Simulation summary

- BiCuRuS₄ (P2₁): HSE06+D3 magnetic moment per atom 0.00 μB per atom
- Hf2Zr4Pb2SnC4 (P-6m2): PBEsol magnetic moment per atom 0.00 μB per atom
- Mn₂Al₃Si (P4mm): r²SCAN (remark: the magnetic order is undecided) magnetic moment per atom 0.00 μB per atom
- Ga₂SbP (I4̄2d): HSE06 magnetic moment per atom 0.00 μB per atom
- AlNb₈B₇O₃₂ (I4̄2m): r2SCANh magnetic moment per atom 0.00 μB per atom
- Ag₃CdGa₂Te₆ (Pm): OFR2 magnetic moment per atom 0.00 μB per atom
- PtTi₅O₁₂ (P2/c): r2SCAN+U magnetic moment per atom 0.00 μB per atom
- Zn₂SF₂ (P4₂/nmc): r2SCAN+rVV10 magnetic moment per atom 0.00 μB per atom
- Pd₇Se₆ (P4/mmm): r²SCAN magnetic moment per atom 0.00 μB per atom
- Hg2Mo3I5Br3 (P-1): r2SCAN+rVV10 magnetic moment per atom 0.00 μB per atom
- TiTaW₆Hg (P4/nmm): r²SCAN magnetic moment per atom 0.00 μB per atom
- TaWSi (P6̄2m): r²SCAN magnetic moment per atom 0.00 μB per atom
- AlSi4C4N (Pmc21): r²SCAN magnetic moment per atom 0.00 μB per atom
- Li₃Mg₂NbO₆ (Fddd): HSE06 magnetic moment per atom 0.00 μB per atom
- CaLu₂O₄ (Fd3̄m): r2SCANh magnetic moment per atom 0.00 μB per atom
- Rh₃Ir (P6₃/mmc): r²SCAN magnetic moment per atom 0.00 μB per atom
- RbNaTl₂V₂O₇ (P3): r²SCAN magnetic moment per atom 0.00 μB per atom
- Bi₅SbO₈(NO₃)₄ (P2): optB86b-vdW magnetic moment per atom 0.00 μB per atom
- NaPdIn₂ (Fm3̄m): r²SCAN magnetic moment per atom 0.00 μB per atom
- TaNi₁₃Pd₂Al₄ (C2/m): r²SCAN magnetic moment per atom 0.12 μB per atom
- Nb₆AgBi (Pm3̄): r²SCAN magnetic moment per atom 0.00 μB per atom
- CeCoC2 (Amm2): r²SCAN magnetic moment per atom 0.00 μB per atom
- Rb₆BaCa₄Zr₃O₁₄ (C2/m): r²SCAN magnetic moment per atom 0.00 μB per atom
- Ga₂SiS₂ (P3̄m1): r2SCAN+D4 magnetic moment per atom 0.00 μB per atom